Relaxed structures from a DFT study of the step O-SiMe3* + Si2Cl6 → O-Si(SiCl3)Cl2* + SiMe3Cl (earlier: SiMe3(NMe2) binds at O-H and loses NMe2 as HNMe2; SiCl3 = trichlorosilyl) on α-cristobalite SiO2(101) with 4.9 single silanols per nm²

They can include metastable forms, forms that only their symmetry keeps from distorting, and reference structures, such as a clean host or a free molecule. Many lattices were held, and may come from another functional. Learned potentials proposed many of the starting structures, and made any amorphous part.

A slab (5 Cl, 15 H, 64 O and 34 Si atoms), relaxed in r2SCAN+rVV10 with the first 40 atoms held:
118
Lattice="12.8567 0 0 -2.0524 12.6918 0 0 0 22" pbc="T T F"
H 7.08 2.814 4.75
H 3.353 5.987 4.75
H -0.375 9.16 4.75
H 8.755 12.333 4.75
H 1.73 0.184 5.224
H 10.859 3.357 5.224
H 7.132 6.53 5.224
H 3.405 9.703 5.224
O 5.86 1.102 6.082
Si 6.589 2.542 6.105
O 2.133 4.275 6.082
Si 2.862 5.715 6.105
O 11.262 7.448 6.082
Si -0.866 8.888 6.105
O 7.535 10.621 6.082
Si 8.264 12.061 6.105
O 9.266 0.518 6.524
O 5.539 3.691 6.524
O 1.812 6.864 6.524
O 10.942 10.037 6.524
Si 2.254 0.294 6.593
O 0 2.816 6.648
Si 11.383 3.467 6.593
O 9.129 5.989 6.648
Si 7.656 6.64 6.593
O 5.402 9.162 6.648
Si 3.929 9.813 6.593
O 1.675 12.335 6.648
O 2.383 1.84 7.04
O 11.512 5.013 7.04
O 7.785 8.186 7.04
O 4.058 11.358 7.04
Si 5.232 0.017 7.095
Si 1.505 3.19 7.095
Si 10.634 6.363 7.095
Si 6.907 9.536 7.095
O 7.806 2.577 7.164
O 4.078 5.75 7.164
O 0.351 8.923 7.164
O 9.48 12.096 7.164
Si 9.108 1.719 7.602
O 10.408 2.676 7.615
Si 5.377 4.892 7.604
O 6.68 5.848 7.616
Si 1.649 8.063 7.6
O 2.951 9.022 7.618
Si 10.778 11.239 7.597
O -0.771 12.19 7.617
O 5.251 0.634 8.592
O 1.539 3.845 8.567
O 10.643 7.007 8.575
O 6.934 10.175 8.574
O 8.937 1.133 9.097
O 5.182 4.318 9.102
O 1.447 7.474 9.091
O 10.563 10.664 9.089
O 0.129 2.147 9.97
Si 0.884 3.579 10.011
O 9.229 5.361 10.041
Si 10.008 6.78 10.041
O 5.482 8.526 10.016
Si 6.292 9.929 10.028
Si 4.633 0.407 10.063
O 1.79 11.681 10.07
O 3.617 1.607 10.423
O -0.152 4.763 10.366
O 8.999 7.987 10.397
O 5.273 11.141 10.362
Si 9.451 1.363 10.618
Si 5.701 4.518 10.626
Si 1.965 7.643 10.615
Si 11.086 10.86 10.605
O 7.166 3.876 10.821
O 3.442 7.03 10.801
O -0.305 10.193 10.767
O 10.92 0.735 10.852
O 9.57 2.928 10.974
O 5.83 6.081 11.011
O 2.085 9.212 11.007
O -1.599 12.422 10.987
Si 12.468 1.105 11.105
O 2.053 3.607 11.127
Si 8.698 4.281 11.132
O 11.203 6.796 11.132
Si 4.975 7.442 11.116
O 7.456 9.951 11.142
Si 1.224 10.567 11.086
O 5.808 0.416 11.177
Si 3.375 2.771 11.528
Si -0.364 5.9 11.505
Si 8.786 9.118 11.548
Si 5.103 12.266 11.508
O 8.404 0.597 11.586
O 4.66 3.747 11.599
O 0.935 6.865 11.587
O 10.058 10.116 11.595
O -0.177 1.788 12.57
O 8.807 4.88 12.632
O 5.236 8.024 12.611
O 1.372 11.178 12.592
H 4.952 8.922 12.822
H 0.72 1.741 12.931
O -0.714 5.205 12.933
O 4.937 11.44 12.901
O 2.987 2.138 12.976
H 9.685 5.094 12.97
O 8.627 8.483 13.023
H -0.387 4.312 13.088
H 7.807 8.01 13.203
H 3.608 1.563 13.437
H 4.977 11.909 13.737
Si 1.524 10.853 14.16
Cl -1.103 8.554 14.283
Cl 2.778 9.285 14.503
Cl -1.878 11.783 14.585
Cl 2.331 12.533 15.041
Si -0.543 10.33 15.081
Cl -0.413 10.183 17.104

A slab (5 Cl, 15 H, 64 O and 34 Si atoms), relaxed in rev-vdW-DF2 with the first 40 atoms held:
118
Lattice="12.8567 0 0 -2.0524 12.6918 0 0 0 22" pbc="T T F"
H 7.08 2.814 4.75
H 3.353 5.987 4.75
H -0.375 9.16 4.75
H 8.755 12.333 4.75
H 1.73 0.184 5.224
H 10.859 3.357 5.224
H 7.132 6.53 5.224
H 3.405 9.703 5.224
O 5.86 1.102 6.082
Si 6.589 2.542 6.105
O 2.133 4.275 6.082
Si 2.862 5.715 6.105
O 11.262 7.448 6.082
Si -0.866 8.888 6.105
O 7.535 10.621 6.082
Si 8.264 12.061 6.105
O 9.266 0.518 6.524
O 5.539 3.691 6.524
O 1.812 6.864 6.524
O 10.942 10.037 6.524
Si 2.254 0.294 6.593
O 0 2.816 6.648
Si 11.383 3.467 6.593
O 9.129 5.989 6.648
Si 7.656 6.64 6.593
O 5.402 9.162 6.648
Si 3.929 9.813 6.593
O 1.675 12.335 6.648
O 2.383 1.84 7.04
O 11.512 5.013 7.04
O 7.785 8.186 7.04
O 4.058 11.358 7.04
Si 5.232 0.017 7.095
Si 1.505 3.19 7.095
Si 10.634 6.363 7.095
Si 6.907 9.536 7.095
O 7.806 2.577 7.164
O 4.078 5.75 7.164
O 0.351 8.923 7.164
O 9.48 12.096 7.164
Si 9.11 1.714 7.623
O 10.418 2.678 7.648
Si 5.378 4.887 7.626
O 6.69 5.848 7.649
Si 1.651 8.059 7.623
Si 10.779 11.235 7.619
O -0.761 12.19 7.649
O 2.961 9.023 7.65
O 5.252 0.643 8.605
O 1.544 3.857 8.576
O 10.645 7.02 8.586
O 6.938 10.187 8.584
O 8.926 1.112 9.125
O 5.168 4.298 9.13
O 1.433 7.459 9.122
O 10.543 10.65 9.117
O 0.141 2.127 9.984
Si 0.879 3.582 10.027
O 5.485 8.51 10.03
Si 6.285 9.933 10.045
Si 4.625 0.406 10.085
O 9.231 5.348 10.057
Si 9.999 6.786 10.06
O 1.793 11.66 10.09
O 3.583 1.602 10.443
O -0.186 4.76 10.375
O 8.966 7.991 10.412
O 5.239 11.142 10.374
Si 11.096 10.833 10.639
Si 9.468 1.34 10.651
Si 5.715 4.491 10.66
Si 1.974 7.615 10.654
O 7.182 3.818 10.84
O 3.456 6.973 10.824
O -0.295 10.128 10.777
O 10.938 0.677 10.876
O 9.625 2.914 11.011
O -1.548 12.4 11.035
Si 12.489 1.084 11.141
O 5.878 6.063 11.051
Si 4.991 7.421 11.149
O 2.127 9.191 11.065
Si 1.232 10.541 11.123
O 5.796 0.437 11.222
O 2.047 3.641 11.162
Si 8.715 4.26 11.167
O 11.196 6.826 11.169
O 7.446 9.984 11.18
Si -0.383 5.89 11.542
Si 5.093 12.262 11.547
O 8.412 0.587 11.642
Si 3.36 2.769 11.569
O 0.941 6.841 11.647
Si 8.769 9.116 11.591
O 4.671 3.729 11.659
O 10.067 10.101 11.656
O -0.169 1.787 12.614
O 1.343 11.171 12.639
O 8.807 4.862 12.68
O 5.249 8.011 12.656
H 4.936 8.912 12.867
O 4.921 11.416 12.944
H 0.743 1.753 12.973
O 2.938 2.133 13.022
H 9.698 5.066 13.026
O -0.764 5.177 12.969
H -0.447 4.265 13.108
O 8.588 8.466 13.072
H 7.736 8.025 13.242
H 3.556 1.548 13.498
H 5.01 11.885 13.789
Si 1.489 10.842 14.222
Cl -1.154 8.519 14.409
Cl 2.748 9.262 14.582
Cl 10.916 11.775 14.692
Cl 2.304 12.54 15.1
Si -0.58 10.321 15.175
Cl -0.403 10.198 17.212

A slab (5 Cl, 15 H, 64 O and 34 Si atoms), relaxed in PBEsol with the first 40 atoms held:
118
Lattice="12.8567 0 0 -2.0524 12.6918 0 0 0 22" pbc="T T F"
H 7.08 2.814 4.75
H 3.353 5.987 4.75
H -0.375 9.16 4.75
H 8.755 12.333 4.75
H 1.73 0.184 5.224
H 10.859 3.357 5.224
H 7.132 6.53 5.224
H 3.405 9.703 5.224
O 5.86 1.102 6.082
Si 6.589 2.542 6.105
O 2.133 4.275 6.082
Si 2.862 5.715 6.105
O 11.262 7.448 6.082
Si -0.866 8.888 6.105
O 7.535 10.621 6.082
Si 8.264 12.061 6.105
O 9.266 0.518 6.524
O 5.539 3.691 6.524
O 1.812 6.864 6.524
O 10.942 10.037 6.524
Si 2.254 0.294 6.593
O 0 2.816 6.648
Si 11.383 3.467 6.593
O 9.129 5.989 6.648
Si 7.656 6.64 6.593
O 5.402 9.162 6.648
Si 3.929 9.813 6.593
O 1.675 12.335 6.648
O 2.383 1.84 7.04
O 11.512 5.013 7.04
O 7.785 8.186 7.04
O 4.058 11.358 7.04
Si 5.232 0.017 7.095
Si 1.505 3.19 7.095
Si 10.634 6.363 7.095
Si 6.907 9.536 7.095
O 7.806 2.577 7.164
O 4.078 5.75 7.164
O 0.351 8.923 7.164
O 9.48 12.096 7.164
Si 9.112 1.717 7.617
O 10.416 2.679 7.635
Si 5.381 4.892 7.623
O 6.688 5.85 7.636
Si 1.651 8.062 7.619
O 2.959 9.022 7.638
Si 10.78 11.239 7.612
O -0.762 12.189 7.638
O 5.233 0.609 8.616
O 1.555 3.857 8.569
O 10.642 7.006 8.587
O 6.947 10.163 8.589
O 8.947 1.129 9.124
O 5.193 4.336 9.141
O 1.433 7.496 9.128
O 10.546 10.685 9.119
O 0.147 2.126 9.958
Si 0.883 3.577 10.01
O 5.456 8.533 10.047
Si 6.294 9.928 10.049
Si 4.638 0.402 10.11
O 9.195 5.37 10.061
Si 9.999 6.782 10.061
O 1.801 11.668 10.185
O -0.184 4.751 10.342
O 8.998 8.008 10.415
O 5.285 11.165 10.359
O 3.614 1.611 10.46
Si 11.076 10.874 10.644
Si 9.461 1.371 10.655
Si 5.695 4.541 10.683
Si 1.94 7.633 10.67
O 3.424 7.014 10.846
O -0.322 10.173 10.79
O 10.937 0.747 10.915
O 7.157 3.887 10.916
O 9.581 2.943 11.008
Si 12.491 1.129 11.148
O 2.044 3.637 11.142
O 5.826 6.105 11.095
O 2.062 9.193 11.132
O -1.578 12.431 11.061
O 5.828 0.449 11.22
Si 8.703 4.299 11.192
O 11.191 6.794 11.166
Si 4.951 7.468 11.178
O 7.441 9.953 11.192
Si 1.193 10.554 11.189
Si -0.391 5.856 11.524
Si 5.115 12.265 11.538
O 8.423 0.597 11.639
Si 3.358 2.784 11.564
O 0.918 6.82 11.638
Si 8.784 9.12 11.592
O 4.647 3.763 11.659
O 10.049 10.139 11.653
O -0.117 1.875 12.59
O 8.877 4.896 12.694
O 5.188 8.077 12.674
O 1.246 11.152 12.718
H 4.973 9.018 12.833
H 0.816 1.858 12.905
O -0.765 5.1 12.928
O 4.938 11.399 12.916
O 2.913 2.165 13.013
H -0.493 4.162 12.993
H 9.797 5.062 12.986
O 8.643 8.477 13.076
H 7.817 7.993 13.256
H 3.527 1.59 13.51
H 4.657 11.867 13.723
Si 1.521 11.004 14.301
Cl 2.694 9.397 14.739
Cl 4.614 0.022 14.89
Cl -1.477 9.235 15.059
Cl -1.559 12.557 15.258
Si -0.43 10.892 15.581
Cl 0.103 10.805 17.548
